| formula | symmetry | case | functional | remark | result |
|---|---|---|---|---|---|
| gas-phase reaction NbCl5 → NbCl4 + Cl | - | - | r²SCAN-D4//PBE0-D3(BJ) | not checked against measurements | bond dissociation enthalpy at 298 K 304.2 kJ/mol |
| MoAl$_5$ | R$\bar{3}$c | aluminum vacancy (VAl), Al site, Wyckoff 12c | PBEsol + dilute-defect thermodynamics | not checked against measurements | effective defect formation energy in the stoichiometric compound at low temperature 1.13 eV |
| CH$_3$O(ads) → HCHO(ads) + H(ads) on Si-terminated CoSi$_2$(111) | - | - | rev-vdW-DF2 | - | stretched C-H bond length in the TS geometry (bond breaking) 1.63 Å; absolute value of the transition-state imaginary frequency, frozen slab 700 cm-1; q$_{Bader}$(ads) at the TS -0.99 e; ZPE(TS) − ZPE(reactant state) -0.14 eV |
| oxygen interstitial (O_i) in amorphous Ga-Zn oxide with Ga:Zn = 2:1 | - | at a site where it rests at charge 0 as a peroxide ion, with O bonded to Zn at 1.94 Å, Ga at 2.20 Å, and O bonded to Ga at 1.90 Å, Zn at 2.00 Å | DD-PBE0 | a learned potential made the glass; not checked against measurements, and a related check on crystals missed; a single hole may be bound too weakly; one site in one model | (0/-) acceptor level below the conduction band 1.38 eV; (-/2-) double acceptor level below the conduction band 2.25 eV; (0/-) acceptor level above the valence band 3.24 eV; (-/2-) double acceptor level above the valence band 2.37 eV |
| GeSi$_3$ | P$\bar{4}$m2 | tin dopant on a silicon site (SnSi), ordered alloy, Wyckoff position 2g with 2 Si and 2 Ge neighbors at an average distance of 2.38 Å | r²SCAN with HSE06 band edges | this method missed its lab check | only stable charge state 0.00 e |
| Rh | Fm-3m | free-standing 0.67 nm thick (110) film, 5 atomic layers, with 9.8 Cl atoms/nm² adsorbed in an ordered layer on the top face, 300 K, current along [1-10] | RPBE on rescaled r²SCAN geometries | not checked against measurements; functionals differ widely on its moments; the adsorbed atoms are so close that they probably repel and overlap | ballistic conductance divided by width (G$_b$/W) 14.2 G₀/nm; conductance per unit cross-section in the ballistic limit 1.62 ×10¹⁵ S/m²; per-area ballistic conductance ratio (G/A)/(G/A)_bulk 0.717; σ/σ$_{bulk}$ in the constant relaxation time approximation with τ = τ$_{bulk}$ 0.453; G↑/(G↑ + G↓) in the ballistic limit (↑ = majority spin) 52 %; ballistic conductance normalized to the clean-film value in the same crystallographic direction 0.952 |
| GaN | P63mc | wurtzite structure, in compression along [0001], other stresses relaxed | DFT-r2SCAN | - | frequency of the softest non-translational phonon mode in a small supercell under 12% compressive strain (negative values denote imaginary modes) 3.60 THz |
| gallium phosphide | - | hydrogen dopant on a phosphorus site (HP), neutral, H relaxed off-center, resembling a vacancy-interstitial pair | r²SCAN + T-matrix and Boltzmann transport | this method missed its lab check | defect density required to reduce the lattice thermal conductivity by 10% at 300 K 1.6e+18 cm^-3; defect density required to reduce the lattice thermal conductivity by 50% at 300 K 2.6e+19 cm^-3 |
| Ir adatom on IrSi(011) (MnP-type, Si-terminated) | - | ideal surface with the energetically preferred termination | RPBE | the same calculation in r2SCAN missed its lab check on pure metals' adatoms; the perfect crystal would probably distort at 0 K; the crystal distorts easily, so it may depend on the cell | E$_m$ (⊥ [100]) 1.30 eV |
| initially bare Si(100), with buckled dimers (p(2×2)), after adsorbing 6.8 F per nm² | - | reaction 1/2 F2(g) → F(surface), 1.18 nm² cell | HSE06//r²SCAN+rVV10 | r2SCAN+rVV10 missed its lab check on metals | cumulative average reaction energy up to this coverage, starting from zero -4.78 eV; mean reaction energy between 5.1 nm⁻² and this coverage -4.79 eV |
| the gas-phase dissociative electron attachment e⁻ + Mg(OH)(OMe) → Mg(OMe)⁻ + OH | - | - | r²SCAN-D4//ωB97X-D3(BJ) | not checked against measurements | E$_{th}$ (thermochemical, 0 K) 3.36 eV |
| Sc-doped m-ZrO$_2$ (P21/c), 18.8 cat% Sc, with 4.69% compensating O vacancies | - | fully relaxed Zr$_{26}$Sc$_6$O$_{61}$ supercell, one special quasi-random structure | r²SCAN+rVV10 | not checked against measurements | average ion-clamped dielectric constant ε$_∞$ 4.70 |
| the Σ35 (513)[11-2] symmetric tilt grain boundary in fluorite NiSi2 | - | - | RPBE | not checked against measurements; a lower structure may exist | specific grain boundary energy 0.768 J m⁻² |
| zinc oxide | P6$_3$mc | IDB*-type inversion domain boundary on the (10$\bar{1}$0) plane, 2% in-plane biaxial compression, periodic images 32 Å apart | HSE06 on r²SCAN geometries | not checked against measurements | computed reference band gap, defect-free bulk 2.552 eV |
| bare Mo(100) following fluorine adsorption, 30.3 × 10¹⁴ cm⁻² F added | - | removal of one surface atom as MoF4(g), 0.79 nm² surface cell | rev-vdW-DF2//r²SCAN+rVV10 | not checked against measurements; a rebuilt layer, which a real surface needn't reach; an upper bound; its electronic state is in doubt; r2SCAN+rVV10's magnetism here may be an artefact | removal energy of the most easily removed site found, with surface species providing any ligands 2.06 eV |
| perovskite SrTiO3 with 4 Ca for Sr in 8 formula units | - | one quasi-random cell, (001) film at +1% biaxial strain, space group Pm | r²SCAN+rVV10 | not checked against measurements; for one orientation of the dopants | maximum displacement d$_{max}$ of O from its ideal site 0.41 Å |